Q: What does HSE06+D3 give for C$_{3}$H$_{3}$BrN$_{2}$S$_{3}$ [P2$_{1}$/m]?
A: The calculated energy band gap is 2.50 eV.